Computed values

DFT-r2SCAN gives Ag$_{2}$Au$_{2}$Pd$_{4}$Pt in Immm an avg. distance from Au to its 12 NNs of 2.838 angstrom.

DFT-r2SCAN predicts that Mg2Pd5Ag2Au3 in C2/m has an avg. distance from Au to its 12 NNs of 2.837 angstrom and an avg. distance from Ag to its 12 NNs of 2.844 angstrom.